{"formula": "Pd2OCl2(1 1 2) slab", "sg": "I41/amd", "case": "top layer Cl, then a half layer of Pd and PdO, from the bulk band edges", "xc": "HSE", "ionization potential [eV]": 6.49}
{"formula": "m-ZrO2", "case": "O-site C neighboring Zr-site Ga", "xc": "HSE", "remark": "the host may rearrange around C_O–Ga_Zr(+5); C_O–Ga_Zr(+5) may not be converged; C_O(+6) may not be converged", "association energy for (C_{O}–Ga_{Zr})⁵⁺ from C_{O}⁶⁺ + Ga_{Zr}¹⁻ (> 0 is attractive) [eV]": 2.53}